DFT results

| formula | symmetry | case | functional | result |
|---|---|---|---|---|
| otherwise clean Si(001)-(2×1) surface | - | band of the bend of SiH bonded to Ge and two Si (the lower in wavenumber of 2 such; one mode per cell) at the reacting site before the step H* + Cl* → HCl(g) (at the two atoms of one dimer (Si-H and Ge-Cl)), lateral cell size 2.4 nm² | rev-vdW-DF2 | harmonic frequency 559 cm^-1 |
| quartz (silicon(IV) oxide) | P3$_2$21, #154 | pair made of carbon on the silicon site and interstitial hydrogen ($\mathrm{C_{Si}}$–$\mathrm{H_{i}}$), charge -1, C1 symmetry, local vibrational mode: the highest of 6, mainly a stretch of C-H | HSE06 at r²SCAN's lattice | harmonic vibrational frequency 3032 cm^-1 |